DFT results

Compound, Space group, Case, Method, Result
LiNbO3, C2/c, "(001) surface, 9.8 Å film", WC, ionization potential 5.9 eV
Ca2Pd3Ge, "R-3m, No. 166", "V_Ge[0] defect, 24-site supercell", SCAN, DOS within ~0.4 eV of EF 0.364 states/eV per atom
VGe2Sb, R3m, "(11-20) surface, 5.5 Å film", LDA, surface energy γ 0.8 J/m2
rhombohedral NiS(11-20) slab, -, 4.7 Å thick, optB86b-vdW, DOS within ~0.2 eV of EF 0.740 states/eV per atom